DD-PBE0 on HSE06 geometries run on hexagonal La2O3 (P-3m1), F on O's site next to Ge on La's site, charge +1, spin 1/2, on the O site with 6 La at a mean 2.73 Å, about Cs symmetry, nucleus: La with 7 O at 2.34 to 2.70 Å, 3.48 Å from the atom with the most spin (remark: this charge is never the stable one; the isotropic part lacks core polarization) finished: isotropic ¹³⁹La hyperfine coupling a = 16.1 MHz, axial ¹³⁹La hyperfine coupling b (A∥ = a + 2b) = 0.61 MHz